Calculated properties

cubic quadruple perovskite LaMn7O12 was studied in r²SCAN, where its cell volume per atom equals 10.4 Å³ per atom.
Within r2SCAN+rVV10, AgSe2Br6 (P-1) is found to have a calculated density of 4.54 g/cm3, an energy above the convex hull of competing phases of 35 meV atom⁻¹ and an E_coh of 2.11 eV per atom.